Computed values

monoclinic V$_{3}$Si$_{2}$Ge$_{4}$ (#5) / optB88-vdW (remark: doubtful: it includes the strain energy of another functional's geometry) / energy of mixing from VGe2 and VSi2 in the P6222 structure 26.51 meV/atom